Simulation summary

Compound; Case; Theory; Shortest Au-Au bond length in the cluster [angstrom]; Nearest-neighbor distance to a surface S atom [angstrom]; net Bader charge of the cluster [e]; Total Hirshfeld spin moment of the cluster [μB]; Cluster–substrate binding energy excluding the relaxation of the detached cluster (positive = bound) [eV]
cluster of 5 gold atoms on an octahedrally coordinated (1T) SnS₂ monolayer; lowest in energy among the heaped or upright isomers; r²SCAN+rVV10; 2.62; 2.29; 0.23; 0.0; 3.42